At the rev-vdW-DF2//r2SCAN+rVV10 level, the reaction [C5H7O2]* + Mo(C6H6)2 → [C5H7O2]Mo(C6H6)* + C6H6 at a full inhibitor layer of acetylacetone (enol) (bound by Hacac → C5H7O2* + ½ H2; 3.4 per nm²), less one molecule per cell, on clean TiN(100) (1.78 nm² cell) (remark: not checked against measurements; its electronic state is in doubt; the top may be a constrained point on the way into the layer) shows a surface reaction barrier starting from the adsorbed state of 1.42 eV. At the transition-state theory on HSE06-D3(BJ)//r2SCAN+rVV10 level, the reaction [C4H7O2]* + Hf(NMe2)4 → NMe2* + [C4H7O2]Hf(NMe2)3* (Hf(NMe2)4 = tetrakis(dimethylamido)hafnium) at a full inhibitor layer of butanoic acid (bound by nPrCOOH + OH* → C4H7O2* + H2O; 5.0 per nm²), less one molecule per cell, on a-HfO2 (6.7 OH/nm²) (1.19 nm² cell, gas at 10 Pa) (remark: not checked against measurements; a higher saddle may lie on the way; from a constrained structure, not a true saddle; one patch of a glass that a learned potential made; with estimated vibrations) shows a log10(k/s⁻¹) from the adsorbed state at 250 °C of -22.6. At the transition-state theory on optB88-vdW//r2SCAN+rVV10 level, the reaction O-H* + Mo(PhEt)2 → O-Mo(PhEt)(PhEt·H)* (Mo(PhEt)2 = bis(ethylbenzene)molybdenum) on α-cristobalite SiO2(101) slab terminated by single silanols at a coverage of 4.9 nm⁻² (1.63 nm² cell, gas at 10 Pa) (remark: r2SCAN+rVV10 missed its lab check on sticking probabilities; a lower path may exist; the product can fall back, so it assumes a further step that takes 1 s) shows a common logarithm of the net per-site reaction rate in s⁻¹ at 150 °C, competition from other reactions ignored of -5.6, a common logarithm of the net per-site reaction rate in s⁻¹ at 250 °C, competition from other reactions ignored of -7.5, a common logarithm of the net per-site reaction rate in s⁻¹ at 350 °C, competition from other reactions ignored of -8.8 and a common logarithm of the net per-site reaction rate in s⁻¹ at 450 °C, competition from other reactions ignored of -9.7. According to r2SCAN+rVV10, a full inhibitor layer of benzenethiol (bound by PhSH → C6H5S* + ½ H2) on bare W(110) slab (1.48 nm² cell, 2.0 molecules per nm²) has a vacuum level relative to the Fermi level, E_vac − EF of 3.53 eV.